We ran PET-OMat-S (machine-learned potential) on rhombohedral F3 O3 Tl3 W1 [R3, rhombohedral] (remark: doubtful: it relaxed to a cell whose proportions differ from the given one's by over 8%) and found that its cell volume per atom is 20.0 Å³/atom.
We ran HSEsol+SOC on Cd3Y3Au2Ag [P-62m] and found that its cell volume per atom is 22.0 Å³/atom.
We ran r2SCAN+rVV10 on CaMg4Pd2 [P42/mnm] and found that its cell volume per atom is 20.8 Å³/atom.
When monoclinic Co2 Fe3 Ga1 [C2/m, monoclinic] is calculated with r²SCAN, the cell volume per atom is 11.8 Å³/atom.